Simulation summary

1. reaction Rh(MeCp)(chd)* + O* → Rh(cyclo[CH2CHCHCHCHCH])(MeCp)* + OH* on Rh(111) precovered with 7.6 O per nm², 1.57 nm² cell, chd: 1,3-cyclohexadiene: rev-vdW-DF2 (remark: the layer has a lower arrangement that the search missed; the layer rearranges into a higher form than its reference, and a lower one may exist; the search may have missed a lower arrangement of the layer) C-H separation at the saddle point for the dissociating bond 1.34 angstrom, H-O bond length in the transition state (forming bond) 1.23 angstrom, magnitude of the TS imaginary frequency with the slab atoms held fixed 1229 cm⁻¹, total net Bader charge of the adsorbed species in the TS geometry 0.06 e, E_ZPE(TS) − E_ZPE(IS) -0.14 eV